DFT results

| formula | system | theory | remark | result |
|---|---|---|---|---|
| few-layer MoS2 (N = 6) with AbA BcB AbA CaC AbA BcB stacking | sites labeled bottom to top, uppercase for anions and lowercase for cations | rev-vdW-DF2 with spin-orbit coupling | not checked against measurements | change in average atomic-site electrostatic potential from layer 1 to layer 2 (numbered from the bottom up) -51.3 mV; change in average atomic-site electrostatic potential from layer 2 to layer 3 (numbered from the bottom up) 61.7 mV; change in average atomic-site electrostatic potential from layer 3 to layer 4 (numbered from the bottom up) 62.2 mV; change in average atomic-site electrostatic potential from layer 4 to layer 5 (numbered from the bottom up) -62.3 mV; change in average atomic-site electrostatic potential from layer 5 to layer 6 (numbered from the bottom up) -71.6 mV |
| 4-layer stack of MoSi2N4 in AbBcBbA CaAbAaC AbBcBbA BcCaCcB stacking | sites labeled bottom to top, uppercase for anions and lowercase for cations | rev-vdW-DF2 with spin-orbit coupling | not checked against measurements | change in average atomic-site electrostatic potential from layer 1 to layer 2 (numbered from the bottom up) -129.6 mV; change in average atomic-site electrostatic potential from layer 2 to layer 3 (numbered from the bottom up) 134.0 mV; change in average atomic-site electrostatic potential from layer 3 to layer 4 (numbered from the bottom up) 132.7 mV |
| 5-layer stack of InSe in AbbA CaaC BccB CaaC AbbA stacking | sites labeled bottom to top, uppercase for anions and lowercase for cations | r2SCAN+rVV10 | not checked against measurements | change in average atomic-site electrostatic potential from layer 1 to layer 2 (numbered from the bottom up) 15.4 mV; upward e⁻ transfer (layer 1 → layer 2) -0.42 ×10¹² cm⁻²; change in average atomic-site electrostatic potential from layer 2 to layer 3 (numbered from the bottom up) 2.9 mV; upward e⁻ transfer (layer 2 → layer 3) -0.34 ×10¹² cm⁻²; change in average atomic-site electrostatic potential from layer 3 to layer 4 (numbered from the bottom up) -2.9 mV; upward e⁻ transfer (layer 3 → layer 4) 0.34 ×10¹² cm⁻² |
| 4-layer GaSe with AbbA BccB CbbC BccB stacking | sites labeled bottom to top, uppercase for anions and lowercase for cations | rev-vdW-DF2 with spin-orbit coupling | not checked against measurements | change in average atomic-site electrostatic potential from layer 1 to layer 2 (numbered from the bottom up) -13.7 mV; change in average atomic-site electrostatic potential from layer 2 to layer 3 (numbered from the bottom up) -0.3 mV; change in average atomic-site electrostatic potential from layer 3 to layer 4 (numbered from the bottom up) -11.5 mV |